Calculated properties

Calculations on gaseous Mn(SiH3)(CO)5 (name: pentacarbonyl(silyl)manganese) with ωB97M-V without VV10//ωB97X-D3(BJ) yield a dipole moment of 1.33 D.
Calculations on cubic BN (F-43m) containing 1.3×10²¹ cm⁻³ substitutional Ge on N sites (1.56% site fraction) (neutral dopants in a periodic supercell, lattice constants fixed at the undoped r2SCAN values, 3m site symmetry, without SOC) with HSE06 on r2SCAN geometries (remark: not checked against measurements; another form is close in energy, and other methods may prefer it) yield a dopant scattering potential for holes (rms matrix element times cell volume, between states 0.75 Å⁻¹ apart and 0.30 eV from the band edge) of 16 eV Å³.